Ba6PbSnO2 (P4/mmm) / SCAN (remark: doubtful: it includes the strain energy of another functional's geometry) / E_form -1.56 eV atom⁻¹
Ba2MnHgS4 (P4/mmm, No. 123), AFM stacking of FM (001) layers / PBE / density 4.522 g/cm³ / mean nearest-neighbor separation 2.582 Å
Si2CGe (P-6m2), at 2 GPa / LDA / average volume per atom 17.8 Å^3/atom
YGa5N6 (Cm, No. 8) / revPBE / CBM effective mass 0.19 m0
4H diamond (C) (P63/mmc) / PBEsol / density 3.543 g/cm³ / mean nearest-neighbor separation 1.537 Å / cell parameter a 2.507 Å / lattice constant c 8.271 Å / mean distance between the carbon site and the 4 closest atoms 1.541 Å [experimental value: C (phase not stated): density = 3.5 g/cm³ (293 K, higher of two allotrope values)]
Na2TaNbO6 (P4/m), +3% biaxial strain in the (001) plane / PET-OMAD-S (machine-learned potential) / energy difference ΔE with respect to the unstrained lattice 17.05 meV atom⁻¹ / average in-plane stress (tensile positive) 7.224 GPa
HfZrTi2Si4 (Pm, No. 6) / PBEsol / average volume per atom 15.9 Å^3/atom
pyrochlore La2Ti2O7 (Fd-3m, No. 227) / PBEsol / lowest ω_opt(Γ) (< 0 if imaginary) -81.33 cm-1